Computed values

compound, space group, case, method, remark, result
bare Ru(0001), -, "reaction MoCl5 → MoCl5* (between the inhibitors) at a full inhibitor layer of butanethiol (bound by BuSH → C4H9S* + ½ H2; 5.7 per nm²), less one molecule per cell,, 1.57 nm² cell, gas at 10 Pa", transition-state theory on rev-vdW-DF2//r²SCAN+rVV10, "not checked against measurements; from a constrained structure, not a true saddle; the adsorbed precursor is ionized, so this holds only at about one per cell; the inhibitors move aside, over an unknown barrier; the top may be a constrained point on the way into the layer; with estimated vibrations", "Arrhenius activation energy Ea with the adsorbed state as initial state, T = 400 °C 0.49 eV; log10 of the rate constant from the adsorbed state in s⁻¹ at 400 °C 8.5"
CH₂OH* dissociation into CH₂* and OH* on Rh(111), -, -, rev-vdW-DF2, this method missed its lab check, barrier height from the adsorbed reactant to the transition state 0.94 eV
amorphous InGaZnO4 of low density (5.53 g/cm³), -, "Zn atom (bonded to 3 O and 1 H; to 4 O without the defect; 1.77 Å from the defect) at an O vacancy holding one H (charge +1; as H on metal; the missing O was bonded to 1 In, 1 Ga and 2 Zn; nearest metals Ga at 1.9 Å, Zn at 2.0 Å, In at 2.3 Å, Zn at 2.6 Å and Ga at 3.5 Å)", HSE06 on r²SCAN geometries, such values missed their lab check; a learned potential made the glass, nuclear quadrupole coupling constant C_Q of ⁶⁷Zn 19.8 MHz
amorphous In-Ga-Zn oxide (In:Ga:Zn = 5:1:6), -, "Zn atom (bonded to 4 O at 1.91 to 2.10 Å) (the lower in coupling of 2 such), defect-free, quenched sample 3", HSE06 on r²SCAN geometries, such values missed their lab check; a learned potential made the glass, nuclear quadrupole coupling constant C_Q of ⁶⁷Zn -22.6 MHz
surface reaction Ir(CH₂CHCH₂)₃(ads) → Ir(CH₂CHCH₂)₂(CH₂CHCH)(ads) + H(ads) on Al/Ir-terminated IrAl(110) initially covered with CH₂CHCH₂ at 2.8 per nm², -, in-plane cell area 1.79 nm², harmonic transition-state theory on optB88-vdW//rev-vdW-DF2, "the same calculation in rev-vdW-DF2 missed its lab check on clean surfaces' barriers; may be too fast, as any rise to the separated fragments isn't counted", "log10(k1/s⁻¹), forward step, T = 200 °C 6.7; log10(k1/s⁻¹), forward step, T = 300 °C 7.6; log10(k1/s⁻¹), forward step, T = 400 °C 8.3; log10(sr) at 300 °C, with sr the reactive sticking coefficient without blocking by the layer -2.7"
ClF₃ on clean TiN(100), -, "coverage 0.86 per nm², reacted: split into Cl (on Ti) and 3 × F (on Ti), 3 Cl-F bonds opened", r²SCAN+rVV10, this method missed its lab check, energy change on reactive adsorption of the gas-phase molecule (negative if exothermic) -14.13 eV
wurtzite BeO, P6₃mc, interstitial Na, DD-RSH-CAM, the carriers may be the host's own; a lower state may be missing; a further charge may be stable; this method missed its lab check, only stable charge state 1 e
"hydroxylated monoclinic HfO2(001), with 7.6 bridging OH per nm², after replacing 5.7 OH per nm² by Br", -, "reaction OH(surface) + 1/2 Br2(g) → Br(surface) + 1/2 O2(g) + 1/2 H2(g), 1.05 nm² cell", rev-vdW-DF2//r²SCAN+rVV10, not checked against measurements, mean differential reaction energy over the range from zero to this coverage 2.07 eV
amorphous In-Ga oxide (In:Ga = 1:2), -, "O atom (bonded to 1 In and 2 Ga at 1.85 to 2.08 Å), defect-free, quenched sample 2", r²SCAN with semicore states, such values missed their lab check; a learned potential made the glass, nuclear quadrupole coupling constant C_Q of ¹⁷O 5.24 MHz
gaseous CH2(SiMe3)2, -, name: bis(trimethylsilyl)methane, r²SCAN-D4//ωB97X-D3(BJ), this method's mean absolute error is over its lab check's limit, vertical ionization energy 9.02 eV
gaseous [Mg(SiMe3)2]2, -, -, PBE0-D3(BJ), -, "d_min(Mg-Si), central atom to ligand 2.590 Å; d_max(Mg-Si), center to ligand 2.809 Å; IAO charge on the central Mg 1.14 e; Bader partial charge on the Mg centre 1.43 e; r(M···M) between the two central atoms 2.784 Å"
dissociative electron attachment to gas-phase WSCl₂ yielding S⁻ and WCl₂, -, -, CCSD(T)//ωB97X-D3(BJ), not checked against measurements; a ground state's spin is unsure, thermochemical threshold at 0 K 3.53 eV